crystal	symmetry	case	theory	density of states within about 0.2 eV of the Fermi level [states/eV per atom]
Ti3MoSi4	Pm	-4.5% biaxial strain in the (001) plane, other dimensions held	OFR2	0.511
rhombohedral NiAgCu5	R3m	-	LDA	0.442